Simulation summary

Crystal	Space group	Functional	Remark	Energy of mixing from CdHg3STe3 and CdMg3STe3 in the Pmm2 structure [meV/atom]
HgMg2CdSTe3	Pmm2	PBEsol	doubtful: it includes the strain energy of another functional's geometry	21.16